{"formula": "bare Ru(0001) surface relative to the β-Si₃N₄(0001) surface with OH and NH densities of 6.0 and 6.0 nm⁻²", "case": "initial uptake of tricarbonyl(trimethylenemethane)ruthenium after the inhibitor butanal (100 Pa; a layer with a one-molecule gap in each cell wherever it stays), at 10 Pa precursor", "xc": "transition-state theory on rev-vdW-DF2//r2SCAN+rVV10 (no better than guessing on published processes)", "remark": "this method missed its lab check on sticking probabilities; first steps on ideal surfaces, not a film's selectivity; the limits are for a further step that takes 1 s or no time; the slab has a lower form; this approach missed its lab check on selectivity; uptake on Ru(0001) is rough; uptake on hydroxylated Si3N4 may be too low", "lower limit of log10 of the uptake rate on Ru(0001) over that on hydroxylated Si3N4 (250 °C)": 8.8, "lower limit of log10 of the uptake rate on Ru(0001) over that on hydroxylated Si3N4 (350 °C)": 7.5, "upper limit of log10 of the uptake rate on Ru(0001) over that on hydroxylated Si3N4 (250 °C)": 11.3, "upper limit of log10 of the uptake rate on Ru(0001) over that on hydroxylated Si3N4 (350 °C)": 10.6}